Simulation summary

| crystal | system | method | remark | result |
|---|---|---|---|---|
| amorphous Al2O3 with 7.2 OH per nm² | reaction O-H* + PH2(tBu) → O-PH2* + isobutane (PH2(tBu) = (tert-butyl)phosphine), 1.11 nm² cell | r²SCAN+rVV10 | one patch of a glass that a learned potential made; other bonds change too; the slab has a lower form | P-O distance of the bond formed in the reaction, in the product geometry 1.61 Å |
| α-cristobalite SiO2(101) with single silanols (one OH per surface Si) at 4.9 per nm² | reaction O-H* + P(NMe2)3 → O-P(NMe2)2* + HNMe2 (first ligand exchange), 1.63 nm² surface cell | r²SCAN+rVV10 | - | P–O distance for the bond formed in the reaction, in the product 1.62 Å |